Computed values

Compound; Symmetry; Case; Functional; Strain energy Es [meV per atom]; ⟨σ∥⟩ (tension positive) [GPa]
monoclinic GeN4Si2; Cc, #9; -2% (001) biaxial strain; MACE-MPA-0 (machine-learned potential); 12.76; -10.09